First-principles data

According to r2SCAN shifted to the HSE06 gap, palladium(III) chloride in C2/c has a calculated blueshift of the absorption onset from the bandgap of 0.17 eV, a lowest photon energy with direct absorption coefficient α_dir ≥ 10 μm⁻¹ of 1.61 eV, a direct-transition absorption coefficient α(589 nm) of 67 per μm and a maximum theoretical PV efficiency for a 0.5-micrometer-thick absorber (direct absorption only) of 27.6 %.